With r2SCAN with HSE06 band edges, we obtain for diamond(100) contacted by TaGe2 (remark: this method failed its lab check) a Φ_Bn of 4.08 eV and a Φ_Bp of 1.21 eV.
With r2SCAN with HSE06 band edges, we obtain for NbH2 on Ge(001) (remark: this method failed its lab check) a Φ_Bn of 0.54 eV and a Φ_Bp of 0.11 eV.
With r2SCAN with HSE06 band edges, we obtain for InAlAs2(110) contacted by ScSi (remark: this method failed a lab check: a barrier's change between two contacts on one III–V crystal; this method failed a lab check: a barrier's change between two nitrides or other such compounds on Si or Ge) a Φ_Bn of 0.27 eV and a Φ_Bp of 1.09 eV.
With r2SCAN with HSE06 band edges, we obtain for AlP(110) contacted by TaSi2 (remark: this method failed a lab check: a barrier's change between two contacts on one III–V crystal; this method failed a lab check: a barrier's change between two nitrides or other such compounds on Si or Ge) a Φ_Bn of 0.66 eV and a Φ_Bp of 1.60 eV.
Calculations on AlN(000-1) contacted by Pt3Si with r2SCAN with HSE06 band edges (remark: this method failed its lab check) yield a Φ_Bn of 3.06 eV and a Φ_Bp of 2.55 eV.
Calculations on c-BN(001) contacted by Ta3Sb with r2SCAN with HSE06 band edges (remark: this method failed its lab check) yield a Φ_Bn of 3.50 eV and a Φ_Bp of 2.28 eV.
With r2SCAN+rVV10 with HSE06 band edges, we obtain for AlP(110) with a TaC(100) overlayer (remark: this method failed a lab check: a barrier's change between two metals on one substrate) a Φ_Bn of 0.90 eV and a Φ_Bp of 1.36 eV.
Calculations on SiGe(100) contacted by Yb3Si5 with r2SCAN with HSE06 band edges yield a Φ_Bn of 0.31 eV and a Φ_Bp of 0.73 eV.
With r2SCAN+rVV10 with HSE06 band edges, we obtain for Zn(0001) on HfO2(001) (tetragonal zirconia structure) a Φ_Bn of 1.28 eV.
Calculations on Ir(111) on HfGeO4(001) (scheelite structure) with r2SCAN+rVV10 with HSE06 band edges yield a Φ_Bn of 2.63 eV.
Calculations on Sb2Se3(100) with a HfRu(111) overlayer with r2SCAN+rVV10 with HSE06 band edges (remark: this method failed a lab check: a barrier's change between two metals on one substrate) yield a Φ_Bn of 1.08 eV and a Φ_Bp of 0.26 eV.
Calculations on AlTaO4(010) with an IrO2(100) overlayer with r2SCAN+rVV10 with HSE06 band edges (remark: this method failed a lab check: a barrier's change between two metals on one substrate) yield a Φ_Bn of 2.61 eV and a Φ_Bp of 2.38 eV.
With r2SCAN+rVV10 with HSE06 band edges, we obtain for Pm-3m TbMg(100) on C2/m Sc2Si2O7(110) (remark: this method failed a lab check: a barrier's change between two metals on one substrate; 4f levels left out) a Φ_Bn of 0.70 eV and a Φ_Bp of 5.68 eV.
With r2SCAN with HSE06 band edges, we obtain for Sc5Sn3 on Ge(110) (remark: this method failed its lab check) a Φ_Bn of 0.53 eV and a Φ_Bp of 0.12 eV.
Calculations on GaN(000-1) contacted by Tl with r2SCAN with HSE06 band edges (remark: this method failed its lab check) yield a Φ_Bn of 2.20 eV and a Φ_Bp of 0.95 eV.
Calculations on Si(110) contacted by Er3Si5, with Sr segregation with r2SCAN with HSE06 band edges (remark: this method failed its lab check; 4f levels left out) yield a Φ_Bn of 0.50 eV and a Φ_Bp of 0.62 eV.